Simulation summary

LDA on r2SCAN+rVV10 geometries run on freestanding (110)-oriented film of rocksalt AlN (Fm-3m, 7 cation layers thick), pristine surface (remark: not checked against measurements) finished: γ_surf (mean of both faces) = 3.61 J m⁻², energy relative to bulk wurtzite (P63mc) = 926.7 meV per cation, energy of the crystal that it was cut from relative to the bulk wurtzite (P63mc) phase = 188.1 meV per cation, absolute vacuum-level difference between the two surfaces = 0.02 eV
HSE06 on r2SCAN geometries run on low-density amorphous InGaZnO₄ (5.24 g/cm³), Ga atom (bonded to 4 O; 3.71 Å from the defect) at an O vacancy holding one H (charge -1; as H on metal; the missing O was bonded to 2 Ga and 1 Zn; nearest metals Zn at 1.5 Å, Ga at 1.7 Å, Ga at 2.1 Å, In at 3.3 Å and In at 3.8 Å) (remark: such values missed their lab check; a learned potential made the glass; metals trap two of the electrons, and in HSE06 such forms are almost never as stable as charge +1) finished: ⁷¹Ga quadrupolar coupling constant C_Q = -13.4 MHz